CoB2O4 (cobalt metaborate) in I-4, No. 82 was studied in r²SCAN+U, where its maximum local magnetic moment equals 2.55 μ_B, its magnetization equals 0.00 T and its min(E_non-FM) − E_FM equals -3 meV per magnetic atom.

FeCrP2 in P2_1/m, No. 11 was studied in DFT-r2SCAN, where its volume equals 12 A^3/atom.

Within r²SCAN+U, Ni3BiO6 in R3, No. 146 is found to have a volume of 11 A^3/atom.

CaFeMo2O8 in Immm was studied in r²SCAN+U, where its calculated min. direct gap equals 2.44 eV.